Simulation summary

compound & space group & case & functional & remark & electron effective mass m* [m_e] \\
\hline
InS & - & 2D sheet, in-plane uniaxial ε = +1.6%, ⊥ shortest lattice translation, other dimensions kept constant & r2SCAN+D4 & - & 0.25 \\
CuHfLi2NaSe4 & P-42m, No. 111 & - & GGA-PBE & doubtful & 0.89 \\
Ge2N4Si & Pm, No. 6 & under biaxial strain of +1% in the (001) plane & PBE+D3(BJ) & - & 0.36 \\
SeSn & - & 2D sheet, under an in-plane biaxial strain of +1% & GLLB-SC & doubtful & 0.14 \\
AlGe2O6Ta & P4/mmm, No. 123 & - & GGA-PBEsol & - & 0.24 \\
Ca2Cl2O2Zn & I4/mmm, No. 139 & - & PBEsol+D3 & - & 0.74 \\
Al2O6PbZr & P4/mmm, No. 123 & - & GGA-PBE & - & 0.71 \\
GeHfO6Sr2 & Fm-3m, No. 225 & - & GGA-PBEsol & - & 0.37 \\